Computed values

r2SCAN+rVV10 predicts that zinc blende Al0.67Sc0.33N with Zn on 2.08% of the cation sites and Si on 2.08% of the cation sites (stress-free, one quasi-random Al30Sc16SiZnN48 cell) has an ECN of Al of 4.0, a d_mean(Al), bond length of 1.909 Å, an ECN of Sc of 4.0, a d_mean(Sc), bond length of 2.072 Å, an ECN of Zn of 4.0 and a d_mean(Zn), bond length of 2.046 Å.